| Formula | Symmetry | Method | Result |
|---|---|---|---|
| hexagonal GeSi2C3 | P63mc, No. 186 | DFT (PBE) | lowest optical phonon at the zone centre (negative if imaginary) 102.6 cm⁻¹; mean electronic relative permittivity 7.415; long-wavelength refractive index (mean over directions) 2.723; birefringence (extraordinary less ordinary index) 0.052 |
| orthorhombic PtNiGe | Pmn21, No. 31 | PET-OMat-S (machine-learned potential) | lowest optical phonon at the zone centre (negative if imaginary) 43.31 cm⁻¹ |